Simulation summary

With optB88-vdW, we obtain for Pt2SnSe6 [#164] (using the SnPt2S6 cell parameters) a density of states N(E) averaged over approximately EF ± 0.2 eV of 0.234 states/eV per atom.